Computed values

Li2Si2O5 (space group Ccc2), (010) surface by r2SCAN -> VBM depth below vacuum 6.62 eV